Simulation summary

Task: estimate the PET-OMat-S (machine-learned potential) result for Ba2CaSi6 (P-3m1).
Answer: shear modulus (Hill average) 33.23 GPa, Young's modulus (Hill average) 82.41 GPa, elastic constant C11 109.0 GPa, elastic constant C12 42.00 GPa, elastic constant C13 31.92 GPa and elastic constant C33 64.84 GPa

Q: What does MACE-MPA-0+D3(BJ) (machine-learned potential) give for monoclinic AlLa2LuO6 (C2/m)?
A: The shear modulus (Hill average) is 66.37 GPa, the Young's modulus (Hill average) is 176.7 GPa, the Poisson's ratio (Hill average) is 0.331, the longitudinal speed of sound in a polycrystal is 5.876 km/s, the transverse speed of sound in a polycrystal is 2.952 km/s and the elastic Debye temperature is 424.1 K.

Task: estimate the PBEsol result for hexagonal HgTe3Zn2 (P6_3mc).
Answer: shear modulus (Hill average) 19.14 GPa, Young's modulus (Hill average) 50.48 GPa, elastic constant C11 71.67 GPa, elastic constant C12 34.97 GPa and elastic constant C13 28.08 GPa

Q: What does PET-OMAD-S (machine-learned potential) give for Pt8Ge3Si5 (Pm)?
A: The shear modulus (Hill average) is 58.89 GPa, the Young's modulus (Hill average) is 158.9 GPa, the Poisson's ratio (Hill average) is 0.349, the longitudinal speed of sound in a polycrystal is 4.428 km/s, the transverse speed of sound in a polycrystal is 2.131 km/s and the elastic Debye temperature is 286.9 K.

Q: What does PET-OMAD-S (machine-learned potential) give for orthorhombic AgAsIP (Pmm2) (remark: doubtful: it relaxed to a cell whose proportions differ from the given one's by over 8%)?
A: The shear modulus (Hill average) is 13.86 GPa, the Young's modulus (Hill average) is 37.38 GPa, the highest zone-centre vibration of the computed cell is 316.8 cm⁻¹, the Poisson's ratio (Hill average) is 0.349, the longitudinal speed of sound in a polycrystal is 3.125 km/s and the transverse speed of sound in a polycrystal is 1.506 km/s.

Q: What does PET-OMat-S (machine-learned potential) give for cubic Ag3Pt (Pm-3m)?
A: The shear modulus (Hill average) is 35.87 GPa, the Young's modulus (Hill average) is 97.97 GPa, the elastic constant C11 is 148.0 GPa, the elastic constant C12 is 108.2 GPa, the elastic constant C44 is 53.24 GPa and the Poisson's ratio (Hill average) is 0.366.

Q: What does PBEsol give for tetragonal HfO8Sn2Zr (P-4m2)?
A: The shear modulus (Hill average) is 42.42 GPa, the Young's modulus (Hill average) is 117.7 GPa, the elastic constant C11 is 314.0 GPa, the elastic constant C12 is 94.11 GPa and the elastic constant C13 is 133.6 GPa.

Task: estimate the SevenNet-l3i5 (machine-learned potential) result for trigonal ordered CdS0.75Se0.25 (P3m1).
Answer: shear modulus (Hill average) 15.16 GPa, Young's modulus (Hill average) 41.42 GPa, elastic constant C11 72.36 GPa, elastic constant C12 43.51 GPa, elastic constant C13 37.12 GPa and elastic constant C33 81.84 GPa